Computed values

amorphous InGaZnO4 (a-InGaZnO4), O atom (bonded to 1 Ga and 2 Zn at 1.80 to 1.98 Å), non-defective cell, melt-quench realization 8 / r2SCAN with semicore states (remark: such values missed their lab check; a learned potential made the glass) / quadrupole coupling C_Q of ¹⁷O 4.55 MHz